Calculated properties

[LDA] Ta₂NbRe (#225): formation enthalpy = -0.25 eV per atom
[LDA] Ti₂Pt₃Ga (#123): formation enthalpy = -0.81 eV per atom
[PBEsol] SnSi₂CGe₂ (#119): formation enthalpy = 0.41 eV per atom
[r2SCAN] ScPdCuGe₂ (#119): formation enthalpy = -0.55 eV per atom